crystal  case  method  remark  Eb/n relative to isolated adatoms (positive = attractive) [eV]  ΔE for detaching one adatom to infinite separation on the surface [eV]  energy per metal atom referenced to the bulk phase of the metal [eV]  average energy per atom needed to remove all atoms of the cluster from the surface to vacuum as free atoms [eV]  ΔE of fission into supported clusters of size 2 and 2 [eV]
Zn 4-atom cluster on the bare (001) face of tetragonal W2N (β-Mo2N-type)  most stable configuration found, no reaction with the surface  RPBE  the same calculation in r2SCAN+rVV10 missed its lab check; the surface is metastable, as it has a lower form  0.04  0.29  -0.38  1.12  1.04